Calculated properties

formula  space group  system  theory  remark  result
NbPd$_2$  #71  under an applied pressure of 4 GPa  HSE06 hybrid DFT  without LO-TO splitting  highest Γ-point phonon frequency 207 1/cm
Ti$_3$MoCuNi  #139  +1% biaxial strain parallel to (110)  DFT (PBEsol)  -  lowest optical phonon frequency at Γ (imaginary shown as negative) -40.52 1/cm